formula & space group & case & theory & remark & result \\
\hline
LaNi$_{4}$Ga intermetallic & P$\bar{6}$m2 & (11$\bar{2}$2) surface, no spin & DFT-r2SCAN & - & work function 3.77 eV \\
potassium iron selenide (K$_{3}$Fe$_{2}$Se$_{4}$) & Pnma & - & r2SCAN+rVV10 & - & density 3.67 g/cm³; energy above competing phases -32 meV/atom; cohesive energy 3.62 eV/atom \\
vanadium manganese boride (VMnB$_{3}$) & Cmcm & (010) surface & DFT-r2SCAN & - & work function 3.52 eV \\
calcium nickel boride (CaNi$_{4}$B) & P6/mmm & - & PBEsol+DMFT at 600 K with a fixed double counting, paramagnetic & - & paramagnet's gap by DMFT 0.0 eV; mass enhancement by DMFT 1.55; electronic heat capacity coefficient γ by DMFT, per formula unit 9.0 mJ/(mol K²); largest instantaneous local moment along one axis by DMFT 1.00 μB; paramagnet's largest lasting local moment along one axis by DMFT 0.26 μB \\
silver indium iodide (AgInI$_{4}$) & P2/c & (10$\bar{1}$) surface & r2SCAN+rVV10 & - & surface energy 0.18 J/m² \\
ordered Hf$_{0.5}$Ti$_{0.5}$C & R$\bar{3}$m & - & DFT-r2SCAN & - & density 9.17 g/cm³; energy above competing phases 47 meV/atom; cohesive energy 7.55 eV/atom; states at Fermi level 0.12 per eV per atom \\
RbLiMoO$_{4}$ (rubidium lithium molybdate) & P6$_{3}$ & - & DFT-r2SCAN & - & net moment 0.00 μB per atom \\
NaCuO & I4/mmm & - & DFT-r2SCAN & - & calculated band gap 1.67 eV \\
CuAl2-type diiron boride & - & (101) surface & DFT-r2SCAN & - & surface energy 2.63 J/m² \\
CuSbSe & Pbcn & - & DFT-r2SCAN & - & bulk modulus 58 GPa \\
RhAl$_{2}$ intermetallic & Fd$\bar{3}$m & - & DFT-r2SCAN & - & volume 14.9 Å³ per atom \\
suolunite (Ca2Si2O5(OH)2·H2O) & Fdd2 & (110) surface & r2SCAN+rVV10 & - & ionization potential 5.39 eV \\
PdGa$_{2}$ intermetallic & Fm$\bar{3}$m & (110) surface & DFT-r2SCAN & - & work function 4.57 eV \\
copper manganese sulfide (CuMn$_{5}$S$_{8}$) & F$\bar{4}$3m & - & DFT-r2SCAN & - & bulk modulus 77 GPa \\
Mn$_{2}$Ga$_{3}$ intermetallic & P4/m & (121) surface & DFT-r2SCAN & - & work function 4.40 eV \\
L10 HgTi & - & - & DFT (LDA) & - & calculated band gap 0.00 eV \\
ScTcGa intermetallic & Imma & - & DFT-r2SCAN & - & net moment 0.00 μB per atom \\
Ga$_{2}$Se$_{3}$ (digallium triselenide) & R$\bar{3}$c & (01$\bar{1}$2) surface & DFT-r2SCAN & - & surface energy 0.13 J/m² \\
CaPtAl6 & P4/mmm & - & DFT-r2SCAN & - & volume 19.4 Å³ per atom \\
V$_{2}$Ru$_{3}$In intermetallic & P4/mmm & - & DFT-r2SCAN & - & shear modulus 91 GPa; Young's modulus 239 GPa \\
AgGa(SeO4)2 & R-3 & (11-26) surface & r2SCAN+rVV10 & perhaps lowered by a distortion & surface energy 0.57 J/m² \\
actinium antimonide (AcSb) & Fm$\bar{3}$m & - & the relaxation of a second structure type (r2SCAN+rVV10) & - & calculated change of the functional's gap to the zinc-blende form 1.53 eV; change of volume to the zinc-blende form 35.0 % \\
ScCo & Pm-3m & - & DFT-r2SCAN & - & bulk modulus 101 GPa \\
GaAlBi2 & I-42d & - & r2SCAN+rVV10 & - & volume 31.7 Å³ per atom \\
TiSe (titanium monoselenide) & Pnma & - & DFT-r2SCAN & - & bulk modulus 107 GPa \\
niobium vanadium oxide (NbV$_{2}$O$_{6}$) & P1 & - & r2SCAN+U & - & bulk modulus 150 GPa \\
yttrium nitride (Y$_{3}$N$_{2}$) & R$\bar{3}$m & (01$\bar{1}$8) surface & DFT-r2SCAN & - & work function 2.32 eV \\
HfNb$_{2}$Mo intermetallic & Immm & (001) surface & DFT-r2SCAN & - & surface energy 2.37 J/m² \\
cesium nickel indium fluoride (CsNiInF$_{6}$) & Imma & - & r2SCAN+U & - & energy of formation -2.75 eV per atom \\
β-VTeO$_{4}$ & - & - & DFT-r2SCAN & - & density 4.96 g/cm³; energy above competing phases 8 meV/atom; cohesive energy 4.91 eV/atom \\
zirconium iron germanide (Zr$_{3}$Fe$_{4}$Ge$_{4}$) & Immm & - & DFT-r2SCAN & - & largest atomic moment 2.43 μB; magnetisation 0.00 T; size of the spin polarisation at Fermi level 0.00 %; lead of parallel spins over the best other order -8 meV per magnetic atom \\
ordered W$_{0.5}$Mo$_{0.5}$O$_{2}$ & P2$_{1}$/c & - & r2SCAN+U & - & energy of formation -2.07 eV per atom \\